With ωB97M-V//ωB97X-D3(BJ), we obtain for the gas-phase ion-pair formation e⁻ + MnCp(CO)(PH3) → Mn(CO)(PH3)⁺ + Cp⁻ + e⁻ (remark: not checked against measurements; a ground state's spin is unsure) a thermochemical threshold at 0 K of 7.34 eV. With r2SCAN-D4//ωB97X-D3(BJ), we obtain for the gas-phase dissociative electron attachment e⁻ + Mg(EtCp)(NH2) → Mg(NH2)⁻ + EtCp (remark: not checked against measurements) a thermochemical threshold at 0 K of 2.39 eV. Calculations on the gas-phase dissociative ionization e⁻ + Cr(CO)5(NCMe) → Cr(CO)4(NCMe)⁺ + CO + 2 e⁻ (NCMe: acetonitrile) with ωB97M-V//ωB97X-D3(BJ) (remark: not checked against measurements; far from the other functionals; the double hybrid and the other functionals disagree; a ground state's spin is unsure) yield a thermochemical threshold at 0 K of 7.65 eV. Calculations on the gas-phase dissociative electron attachment e⁻ + Ru(NMe2)2 → Ru(NMe2)⁻ + NMe2 with CCSD(T)//ωB97X-D3(BJ) (remark: not checked against measurements) yield a thermochemical threshold at 0 K of 2.29 eV. Calculations on the gas-phase dissociative ionization e⁻ + BMe3(NMe3) → BMe3 + NMe3⁺ + 2 e⁻ with CCSD(T)//ωB97X-D3(BJ) (remark: not checked against measurements) yield a thermochemical threshold at 0 K of 8.59 eV. Calculations on e + AlF3(pyridine) → AlF2(pyridine) + F⁻ (dissociative attachment, gas phase) (py: pyridine) with CCSD(T)//ωB97X-D3(BJ) (remark: not checked against measurements) yield a thermochemical threshold at 0 K of 3.86 eV. Calculations on the gas-phase ion-pair formation e⁻ + GaH(NMe2)2 → GaH(NMe2)⁻ + NMe2⁺ (rearranged) + e⁻ with B2GP-PLYP-D3(BJ)//ωB97X-D3(BJ) (remark: not checked against measurements) yield a thermochemical threshold at 0 K of 7.74 eV. With CCSD(T)//ωB97X-D3(BJ), we obtain for the gas-phase ion-pair formation e⁻ + AlMe2(CH2SiMe3) → AlMe2⁺ + CH2SiMe3⁻ + e⁻ (remark: not checked against measurements) a thermochemical threshold at 0 K of 8.88 eV. Calculations on the gas-phase dissociative electron attachment e⁻ + Mg(OH)(acac) → Mg(acac)⁻ + OH (acac: acetylacetonato) with ωB97M-V//ωB97X-D3(BJ) (remark: not checked against measurements) yield a thermochemical threshold at 0 K of 4.32 eV. With CCSD(T)//ωB97X-D3(BJ), we obtain for the gas-phase dissociative electron attachment e⁻ + Sn(iPr)(NMe2) → Sn(NMe2)⁻ + iPr (remark: not checked against measurements) a thermochemical threshold at 0 K of 1.48 eV. Calculations on dissociative electron ionisation of an isolated ZrCl4(AsH3) molecule into ZrCl3(AsH3)⁺, atomic chlorine and 2 outgoing electrons with CCSD(T)//ωB97X-D3(BJ) (remark: not checked against measurements) yield a thermochemical threshold at 0 K of 11.16 eV. Calculations on the gas-phase dissociative electron attachment e⁻ + SiCl3(hmds) → SiCl2(hmds) + Cl⁻ (hmds: bis(trimethylsilyl)amido) with PBE0-D3(BJ)//ωB97X-D3(BJ) (remark: not checked against measurements) yield a thermochemical threshold at 0 K of 1.02 eV. Calculations on the gas-phase dissociative ionization e⁻ + As(NHMe)3 → As(NHMe)2 + NHMe⁺ (rearranged) + 2 e⁻ with PBE0-D3(BJ)//ωB97X-D3(BJ) (remark: not checked against measurements) yield a thermochemical threshold at 0 K of 8.73 eV. With ωB97M-V//ωB97X-D3(BJ), we obtain for the gas-phase ion-pair formation e⁻ + ScCl2(OtBu) → ScCl2⁻ + OtBu⁺ (rearranged) + e⁻ (remark: not checked against measurements; unsure, as CCSD(T) disagrees) a thermochemical threshold at 0 K of 9.38 eV. Calculations on the gas-phase dissociative ionization e⁻ + BMe2(CH2SiMe3) → BMe(CH2SiMe3)⁺ + CH3 + 2 e⁻ with CCSD(T)//ωB97X-D3(BJ) (remark: not checked against measurements) yield a thermochemical threshold at 0 K of 9.90 eV. With CCSD(T)//ωB97X-D3(BJ), we obtain for the gas-phase ion-pair formation e⁻ + ZrCl3(O2CH) → ZrCl3⁺ + O2CH⁻ + e⁻ (remark: not checked against measurements) a thermochemical threshold at 0 K of 9.76 eV. Calculations on the gas-phase dissociative ionization e⁻ + Sb(NEtMe)2(OH) → Sb(NEtMe)2 + OH⁺ + 2 e⁻ with r2SCAN-D4//ωB97X-D3(BJ) (remark: not checked against measurements) yield a thermochemical threshold at 0 K of 16.54 eV. Calculations on the gas-phase dissociative ionization e⁻ + WCl5(NMe3) → WCl5⁺ + NMe3 + 2 e⁻ with ωB97M-V//ωB97X-D3(BJ) (remark: not checked against measurements; far from the other functionals) yield a thermochemical threshold at 0 K of 9.93 eV. With PBE0-D3(BJ)//ωB97X-D3(BJ), we obtain for the gas-phase dissociative electron attachment e⁻ + Si(OMe)3(dmp) → Si(OMe)3⁻ + dmp (dmp: 3-dimethylaminopropyl) (remark: not checked against measurements) a thermochemical threshold at 0 K of 2.54 eV. With CCSD(T)//ωB97X-D3(BJ), we obtain for the gas-phase dissociative electron attachment e⁻ + SiF3(NHtBu) → SiF3⁻ + NHtBu (remark: not checked against measurements) a thermochemical threshold at 0 K of 2.54 eV. Calculations on the gas-phase ion-pair formation e⁻ + Si(OMe)3(acac) → Si(OMe)3⁺ + acac⁻ + e⁻ (acac: acetylacetonato) with r2SCAN-D4//ωB97X-D3(BJ) (remark: not checked against measurements) yield a thermochemical threshold at 0 K of 7.71 eV. With ωB97M-V//ωB97X-D3(BJ), we obtain for the gas-phase dissociative ionization e⁻ + Ru(CO)4(py) → Ru(CO)3(py)⁺ + CO + 2 e⁻ (py: pyridine) (remark: not checked against measurements; far from the other functionals) a thermochemical threshold at 0 K of 7.26 eV. Calculations on the gas-phase dissociative ionization e⁻ + Y(NH2)(NEtMe)2 → Y(NEtMe)2⁺ (rearranged) + NH2 + 2 e⁻ with PBE0-D3(BJ)//ωB97X-D3(BJ) (remark: not checked against measurements) yield a thermochemical threshold at 0 K of 8.85 eV. Calculations on the gas-phase dissociative ionization e⁻ + Zr(tBu)(OMe)3 → Zr(OMe)3⁺ + tBu + 2 e⁻ with r2SCAN-D4//ωB97X-D3(BJ) (remark: not checked against measurements) yield a thermochemical threshold at 0 K of 8.19 eV.